DFT results

- Ag4Pt2GaSi [P-6m2, No. 187], using the Mg4Pt2GaSi cell parameters: r²SCAN electrical resistivity at 300 K 29.7 micro-ohm cm
- HfTa2W3 [P-3m1, No. 164]: r²SCAN electrical resistivity at 300 K 19.9 micro-ohm cm
- TaNi2Ga [P4/mmm, No. 123], using the VNi2Ga cell parameters: r²SCAN electrical resistivity at 300 K 10.4 micro-ohm cm
- V6N2O [P-31m, No. 162]: r²SCAN electrical resistivity at 300 K 31.1 micro-ohm cm
- Au4Li [I4/mmm, No. 139]: GGA-PBEsol electrical resistivity at 300 K 3.6 micro-ohm cm
- Ga2NAs [R3m], at 12 GPa: GGA-PBEsol electrical resistivity at 300 K 52.1 micro-ohm cm
- ZrTaIr6 [P4/mmm, No. 123]: GGA-PBEsol electrical resistivity at 300 K 8.9 micro-ohm cm
- Ti2HfSb [P4/mmm, No. 123], using the Ti2NbSb cell parameters: GGA-PBEsol electrical resistivity at 300 K 46.5 micro-ohm cm
- V5RhAl2 [P-4m2, No. 115]: r²SCAN (remark: doubtful) electrical resistivity at 300 K 97.0 micro-ohm cm
- ZnLaPtAu [R3m], on the lattice of MgLaPtAu: r²SCAN electrical resistivity at 300 K 23.1 micro-ohm cm
- WNb2VC4 [Pmm2, No. 25]: GGA-PBEsol electrical resistivity at 300 K 64.3 micro-ohm cm
- BaY3Al8 [P3m1, No. 156]: GGA-PBEsol electrical resistivity at 300 K 52.9 micro-ohm cm
- YCo3B2 [P6/mmm, No. 191]: r²SCAN electrical resistivity at 300 K 16.9 micro-ohm cm
- HfNiPtPd [Pmmm, No. 47]: r²SCAN electrical resistivity at 300 K 10.9 micro-ohm cm
- BaPd2P2 [P4/mmm, No. 123]: GGA-PBEsol electrical resistivity at 300 K 21.7 micro-ohm cm
- BaSr [Pmmn, No. 59]: GGA-PBEsol (remark: doubtful) electrical resistivity at 300 K 112.6 micro-ohm cm
- ScPd2Ga [P63/mmc]: r²SCAN electrical resistivity at 300 K 23.6 micro-ohm cm
- TiRh4 [I4/m, No. 87]: GGA-PBEsol electrical resistivity at 300 K 24.7 micro-ohm cm
- Nb4SiGeC2 [P-6m2]: r²SCAN electrical resistivity at 300 K 21.5 micro-ohm cm
- TiMoCAs [P-6m2, No. 187], using the TiNbCAs cell parameters: GGA-PBEsol electrical resistivity at 300 K 56.3 micro-ohm cm
- LaScOs [P4/nmm, No. 129]: r²SCAN electrical resistivity at 300 K 45.6 micro-ohm cm
- LaNi4Zn2 [I4/mmm, No. 139]: r²SCAN electrical resistivity at 300 K 28.7 micro-ohm cm
- W5Mo [P-3m1, No. 164]: GGA-PBEsol electrical resistivity at 300 K 5.1 micro-ohm cm
- delafossite PdCoO2 [R-3m, No. 166]: GGA-PBEsol electrical resistivity at 300 K 4.4 micro-ohm cm; vs experiment: resistivity = 2100 μΩ cm (delafossite, along c, 298 K)
- HfZrMo2Si2 [Cm, No. 8]: GGA-PBEsol electrical resistivity at 300 K 49.9 micro-ohm cm
- BaNi2Ga2 [I4/mmm, No. 139]: GGA-PBEsol electrical resistivity at 300 K 24.5 micro-ohm cm
- NbWRuC3 [Amm2, No. 38]: r²SCAN electrical resistivity at 300 K 49.6 micro-ohm cm
- Ti3AgN [P63/mmc]: GGA-PBEsol electrical resistivity at 300 K 64.5 micro-ohm cm
- Mg2PtSi [P63/mmc, No. 194]: GGA-PBEsol electrical resistivity at 300 K 13.4 micro-ohm cm
- CoCuAl4 [R-3m, No. 166]: r²SCAN electrical resistivity at 300 K 9.7 micro-ohm cm
- BaZnIn3 [I4mm, No. 107]: GGA-PBEsol electrical resistivity at 300 K 18.0 micro-ohm cm
- D022 NbGa3: r²SCAN (remark: doubtful) electrical resistivity at 300 K 25.0 micro-ohm cm